Calculated properties

LDA run on FeWV2 (space group Fm-3m, No. 225), neutral vacancy on the W sublattice (v_W), 32-atom supercell, referenced to the pure elements finished: ΔEf = 1.8 eV
r²SCAN run on AuZr8 (space group I4/mmm, No. 139), (100) surface plane, d_slab = 9.5 Å finished: work function φ = 3.4 eV